First-principles data

HSE06 ΔSCF on r2SCAN+rVV10 geometries predicts that an O atom (in C2F3O2; bonded to C, and to 3 Mg of the surface) of the adsorbed product of the step OH* + CF3COOH → O2CCF3* + H2O on hydroxylated MgO(111), with 13.1 bridging OH per nm² (coverage 1.09 per nm²) (remark: its lab check passed, but had no case like this; the product may have lower forms) has a BE(O 1s) relative to E_vac of the surface prior to adsorption (single-line experimental calibration) of 535.59 eV and a XPS chemical shift of O 1s from the substrate component of 3.50 eV. HSE06 ΔSCF on r2SCAN+rVV10 geometries gives an N atom (bonded to 2 C and Hf; accepting an H bond from O) of intact adsorbed Hf(NEtMe)4 on dehydrated a-SiO2 surface carrying free OH groups (1.4 per nm²) alongside strained, exposed Si atoms (at a coverage of 0.69/nm²) (remark: its lab check passed, but had no case like this; one small patch, and a learned potential made the glass; the surface is metastable, as it has a lower form; at best metastable, as a reacted form is lower) a BE(N 1s) relative to E_vac of the surface prior to adsorption (single-line experimental calibration) of 403.55 eV. PBE0-D3(BJ)//ωB97X-D3(BJ) predicts that electron-impact ion-pair formation from gas-phase In(SiH3)3 yielding In(SiH3)2⁺ and SiH3⁻ (remark: not checked against measurements) has a reaction threshold energy from thermochemistry at 0 K of 7.27 eV. HSE06 gives Ge substituting for Hf (Ge(Hf)) in zircon-type hafnium orthosilicate (Δμ_i = 0 for all elements, relative to the elemental phases) (remark: a hybrid suits this metal reservoir poorly; not checked against measurements) a defect formation energy at mid-gap of 8.99 eV, a ground-state defect charge for E_F − E_V = E_g/2 of 0.00 e, a defect formation energy ΔH_D,q (q = +2, E_F = E_V) of 7.70 eV, a defect formation energy ΔH_D,q (q = 0, E_F = E_V) of 8.99 eV and a defect formation energy ΔH_D,q (q = -2, E_F = E_V) of 16.89 eV. r2SCAN on HSE06 geometries predicts that a single vacancy neighboring Sn at a substitutional site (v(Si)–Sn(Si)) in Si (silicon) (charge -1, spin 1/2, about C2h symmetry, nucleus: Si with 4 Si at 2.36 to 2.39 Å, 3.93 Å from the atom with the most spin, mean of 4 alike) (remark: sensitive to the k-mesh; the isotropic part lacks core polarization) has an isotropic hyperfine interaction with the ²⁹Si nucleus of -10.2 MHz and a b(²⁹Si) (A∥ = a + 2b) of -1.72 MHz. ωB97M-V/SMD//B3LYP-D4 gives the first intermediate of Ge–Sn bond scission in Ge(OH)3-SnH3 (GeSn cluster model) by aqueous OH⁻ (3 further explicit waters, etchant at 1 mol/L, associative path; at this point: adduct) a Ge-Sn WBO (bond to leaving group) of 0.86, a central Ge atomic charge (IAO) of 1.27 e and a q_IAO(leaving Sn) of 0.45 e. ωB97M-V/SMD//B3LYP-D4 predicts that the first transition structure for scission of the Si-O bond of Si(OH)2F-OSiH3, a molecular model of SiO2, by the F⁻ ion in water (3 further explicit waters, etchant at 1 mol/L, associative path; at this point: Si-F forms) has a Si-O WBO (bond to leaving group) of 0.70, a central Si atomic charge (IAO) of 1.96 e, a q_IAO(leaving O) of -1.02 e and a WBI(Si–F, forming) of 0.17. transition-state theory on optB88-vdW//r2SCAN+rVV10 gives the reaction O-[C4H12NSi]* + TiCl4 → O-TiCl3* + [C4H12NSi]Cl* at a full inhibitor layer of bis(dimethylamino)dimethylsilane (bound by SiMe2(NMe2)2 + H* → SiC4H12N* + C2H7N; 2.0 per nm²), less one molecule per cell, on a-TiO2 (4.1 OH/nm²) (surface cell area 1.46 nm², p = 10 Pa) (remark: not checked against measurements; one patch of a glass that a learned potential made; the product can fall back, so it assumes a further step that takes 1 s; with estimated vibrations) a log₁₀ of the net reaction rate per surface site (s⁻¹) at 150 °C, side reactions ignored of -2.2, a log₁₀ of the net reaction rate per surface site (s⁻¹) at 250 °C, side reactions ignored of -4.1 and a log₁₀ of the net reaction rate per surface site (s⁻¹) at 350 °C, side reactions ignored of -5.5. B2GP-PLYP-D3(BJ)//ωB97X-D3(BJ) predicts that gaseous AlH2(NEt2) (name: (diethylamido)dihydridoaluminium) (remark: not checked against measurements; the ion is at best metastable) has an adiabatic electron affinity of -0.12 eV and a vertical detachment energy (VDE) of the anion of 0.54 eV. r2SCAN+rVV10 predicts that the reaction HfCp(OMe)3 → C8H13HfO3* + H* (by C-H scission; HfCp(OMe)3 = (cyclopentadienyl)trimethoxohafnium) on bare Mo(110) (1.12 nm² cell) has a Bader charge on the reacting C atom in the transition state of -0.47 e and a Bader charge on the reacting H atom in the transition state of -0.13 e. r²SCAN gives V_O–F complex near the a-HfO2/a-InGaZn4O7 interface (at a depth of 0.6 Å in amorphous InGaZn4O7 from interface 1) (remark: one site in one model; a nearby site is lower; a lower state of another sort isn't counted; includes a wider rearrangement of the stack; a lower structure may be missing; not checked against measurements) a reaction energy for defect passivation using F2 molecules as source or sink of atoms, Fermi level at the middle of the amorphous InGaZn4O7 band gap (exothermic negative) of -3.83 eV and a reaction energy of passivation by HF with release of 1/2 H2, Fermi level at midgap of amorphous InGaZn4O7 (negative = exothermic) of -1.01 eV. rev-vdW-DF2 gives SiMe(NMe2)3 adsorbed on bare Cu(111) (molecular adsorbate, areal density 1.14 nm⁻²) a d_min(N_ads-Cu_surf) of 2.41 Å.